{"compound": "C2H6Zn", "space_group": "P21/c", "system": "at 1.5 GPa", "method": "DSH", "calculated band gap [eV]": 6.89}
{"compound": "LaMg2Si2", "space_group": "I4/mmm", "method": "SCAN+rVV10", "mean atomic volume [Å³/atom]": 21.3}
{"compound": "ZnAl4As4S", "space_group": "R3m", "system": "+1.6% biaxial strain in the (0001) plane", "method": "HISS", "calculated minimum direct band gap [eV]": 2.642}
{"compound": "NbS2", "space_group": "R3m", "system": "on the lattice of NbSe2", "method": "optB88-vdW", "lowest optical phonon frequency at Γ (imaginary shown as negative) [cm^-1]": 175.6}
{"compound": "B19 TiPt", "space_group": "Pmma", "system": "+2.25% shear strain between [100] and [010]", "method": "PET-OMat-S (machine-learned potential)", "E(ε) − E(0) [meV per atom]": 1.429, "τ_shear [GPa]": 1.317}
{"compound": "MoCu4Al", "space_group": "Cmmm", "method": "PBEsol+DMFT", "max. long-lived d moment (PM state) [μB]": 0.233, "largest instantaneous d-shell magnetic moment [μB]": 1.764, "quasiparticle mass renormalization": 1.124}
{"compound": "Y3Se2SF3", "space_group": "R32", "method": "LDA", "electron effective mass m* [m_0]": 0.27}
{"compound": "NbMoS3Se", "space_group": "P3m1", "system": "+1.5% uniaxial strain along [11-20]", "method": "HSE06+D3(BJ)", "calculated band gap [eV]": 0.00}
{"compound": "BaSr2CaSe4", "space_group": "Cmmm", "system": "+1.5% biaxial strain in the (010) plane, other dimensions held", "method": "TPSSh", "calculated band gap [eV]": 2.79}
{"compound": "Co5Al4Sn", "space_group": "P4/mmm", "method": "PBEsol", "mean atomic volume [Å³/atom]": 11.9}
{"compound": "TiSiO4", "space_group": "I-4", "method": "rigid-ion Morse (force field)", "mean atomic volume [Å³/atom]": 20.0}
{"compound": "VFeCoZn", "space_group": "F-43m", "method": "SevenNet-l3i5 (machine-learned potential)", "bulk elastic modulus [GPa]": 238}